Computed values

When tetragonal Cr3B (No. 82) is calculated with PBE, the mean atomic volume is 10 A^3/atom.
We ran r2SCAN+U+rVV10 on Rb2CuFeCl6 (I4/mmm) and found that its mean atomic volume is 24 A^3/atom.
When hexagonal YHCl2 (No. 194) is calculated with rev-vdW-DF2, the exfoliation energy per unit area is 13.1 meV/Å².
When monoclinic Na2OsSbO6 (No. 14) is calculated with r2SCAN, the mean atomic volume is 11 A^3/atom.
We ran r2SCAN+U+rVV10 on FeF2 (P2/m) and found that its ΔHf is -2.5 eV atom⁻¹. When FeF2 (P42/mnm) is measured, the formation enthalpy is -711.3 kJ/mol, or -2.457 eV/atom (298 K).
We ran r2SCAN+U on orthorhombic Ba2NiO4 (No. 31) and found that its mean atomic volume is 17 A^3/atom.
When cubic P2O5 (No. 199) is calculated with r2SCAN, the high-frequency dielectric constant ε∞ (r2SCAN) is 2.02.
When monoclinic Bi2CdS4 (No. 12) (gap: own, wavelength: 589, thickness: 500) is calculated with r2SCAN+rVV10 with independent particles and r2SCAN+rVV10's gap, the spread in the absorption edge across light polarizations is 0.32 eV, the linear absorption coefficient at a wavelength of 589 nm is 2.90 per μm, the theoretical maximum solar cell efficiency for a film 500 nm thick is 20.2 % and the ion-clamped dielectric constant within the independent-particle approximation (IPA) is 11.08.